DFT results

Ta4Al2CN [P-3m1], neutral O interstitial, 32-atom cell by r²SCAN -> maximum atomic displacement in the host lattice 0.062 Å
Sn2Si2Ge3 [P1], neutral Ge vacancy (site 5 of 6), 42 atoms/cell by PBEsol -> maximum atomic displacement in the host lattice 1.993 Å
In5GaAs5Sb [Cm], neutral Li interstitial, 36-atom cell by r²SCAN -> maximum atomic displacement in the host lattice 0.118 Å
BaGa3Al4 [P4/mmm], neutral H interstitial, 32-atom cell by r²SCAN -> maximum atomic displacement in the host lattice 0.221 Å
Sn3Si4 [C2/m], neutral Sn interstitial, 42 atoms/cell by r²SCAN (remark: doubtful: the cell, or its vacuum, may be too small for this result) -> maximum atomic displacement in the host lattice 1.036 Å
Ta4VN5 [P-6m2], neutral B interstitial, 40-atom cell by r²SCAN -> maximum atomic displacement in the host lattice 0.135 Å
Si7Ge3Sn4 [P1], neutral Ge vacancy (next to 3 Si and 1 Sn), 28 atoms/cell by r²SCAN -> maximum atomic displacement in the host lattice 2.256 Å
SnGe7 [C2/m], neutral Ge interstitial, 32 atoms/cell by r²SCAN -> maximum atomic displacement in the host lattice 1.456 Å
La2Ni4InGa3 [P-4m2], neutral La interstitial, 30-atom cell by r²SCAN -> maximum atomic displacement in the host lattice 1.691 Å
TiVSn2S8 [C2/m], neutral Ti interstitial, 24-atom cell by r²SCAN -> maximum atomic displacement in the host lattice 0.194 Å
Nb5Mo4Al [P4/mmm], neutral H in an interstitial position, 40 atoms/cell by r²SCAN -> maximum atomic displacement in the host lattice 0.069 Å
ScIn2GaO6 [Cm], neutral H in an interstitial position, 30 atoms/cell by r²SCAN -> maximum atomic displacement in the host lattice 0.203 Å